Calculated properties

We ran r2SCAN meta-GGA on InPd2Sr8 [C2/m] and found that its NN Sr–Pd separation is 3.21 Å and its NN Sr–In separation is 3.52 Å. We ran r2SCAN+U on FeCuY2O6 [P21/c] and found that its NN Fe–O separation is 1.97 Å, its NN Cu–O separation is 1.98 Å and its NN Y–O separation is 2.24 Å. When Mg3Au4Ga2 [C2/m] is calculated with r2SCAN meta-GGA, the NN Au–Ga separation is 2.51 Å and the NN Mg–Au separation is 2.85 Å. We ran r2SCAN meta-GGA on NpZnF6 [Fm-3m] and found that its NN Zn–F separation is 2.01 Å and its NN Np–F separation is 2.17 Å. We ran r2SCAN meta-GGA on Cu2PtPdSc4 [R-3m] and found that its NN Sc–Cu separation is 2.81 Å, its NN Sc–Pt separation is 2.81 Å and its NN Sc–Pd separation is 2.83 Å. When Fr2Fe3F8 [C2/m] is calculated with r2SCAN+U, the NN Fe–F separation is 2.02 Å and the NN Fr–F separation is 2.90 Å. When Y2LiKCl8 [P2/m] is calculated with r2SCAN+rVV10, the NN Li–Cl separation is 2.54 Å, the NN Y–Cl separation is 2.58 Å and the NN K–Cl separation is 2.95 Å. When Cu2TlK3F9 [C2] is calculated with r2SCAN+U, the NN Cu–F separation is 1.89 Å, the NN Tl–F separation is 2.26 Å and the NN K–F separation is 2.68 Å. We ran r2SCAN meta-GGA on AlZnZr [Imma] and found that its dNN(Zn–Zn) is 2.60 Å, its NN Zn–Al separation is 2.62 Å and its NN Zr–Al separation is 3.06 Å. When Pd2BaF11 [I4/mcm] is calculated with r2SCAN meta-GGA, the NN Pd–F separation is 1.83 Å and the NN Ba–F separation is 2.67 Å. We ran r2SCAN+rVV10 on PuK2S3 [C2/m] and found that its NN Pu–S separation is 2.71 Å and its NN K–S separation is 3.02 Å. When BaY2PdSe4 [Cmcm] is calculated with r2SCAN+rVV10, the NN Pd–Se separation is 2.55 Å, the NN Y–Se separation is 2.80 Å and the NN Ba–Se separation is 3.12 Å. We ran r2SCAN meta-GGA on SnHfMg14 [Amm2] and found that its dNN(Mg–Mg) is 3.04 Å and its NN Hf–Sn separation is 3.10 Å. When ZnAu2Mg [Fm-3m] is calculated with r2SCAN meta-GGA, the NN Au–Zn separation is 2.77 Å and the NN Mg–Au separation is 2.77 Å. We ran r2SCAN meta-GGA on In3Pd2Mg8 [Cmmm] and found that its NN Mg–Pd separation is 2.66 Å and its NN Mg–In separation is 2.93 Å. We ran r2SCAN meta-GGA on Zn16NiY2 [R3m] and found that its dNN(Zn–Zn) is 2.51 Å, its NN Ni–Zn separation is 2.52 Å, its NN Y–Ni separation is 3.02 Å and its NN Y–Zn separation is 3.11 Å. We ran r2SCAN meta-GGA on Sn2Ag3Ca2 [C2/m] and found that its dNN(Ag–Ag) is 2.78 Å, its NN Ag–Sn separation is 2.89 Å and its NN Ca–Ag separation is 3.15 Å. We ran r2SCAN+rVV10 on NaBa3US6 [R-3c] and found that its NN U–S separation is 2.62 Å, its NN Na–S separation is 2.95 Å and its NN Ba–S separation is 3.18 Å. We ran r2SCAN meta-GGA on EuFrF3 [Pm-3m] and found that its NN Eu–F separation is 2.40 Å and its NN Fr–F separation is 3.40 Å. When Pd6InTe2 [P-62m] is calculated with r2SCAN meta-GGA, the NN Pd–Te separation is 2.63 Å and the NN Pd–In separation is 2.67 Å. When AlGa2 [Cmmm] is calculated with r2SCAN meta-GGA, the NN Ga–Al separation is 2.84 Å and the dNN(Ga–Ga) is 2.84 Å. When Cu3Pb2B4O11 [P2/c] is calculated with r2SCAN meta-GGA, the NN B–O separation is 1.36 Å, the NN Cu–O separation is 1.89 Å and the NN Pb–O separation is 2.38 Å. When Ga3Mn2V4C3 [C2/c] is calculated with r2SCAN meta-GGA, the NN V–C separation is 1.99 Å, the NN Mn–C separation is 2.05 Å and the NN Mn–Ga separation is 2.64 Å. When Na2AgOsCl8 [P2/m] is calculated with r2SCAN+rVV10, the NN Os–Cl separation is 2.31 Å, the NN Ag–Cl separation is 2.39 Å and the NN Na–Cl separation is 2.64 Å.